Calculated properties

| Compound | Space group | Functional | Volume [Å³ per atom] |
|---|---|---|---|
| Co3Cu2Ni | C2/m, no. 12 | EAM (force field) | 11.3 |
| Ru3Ge | P63/mmc, no. 194 | DFT (PBEsol) | 13.6 |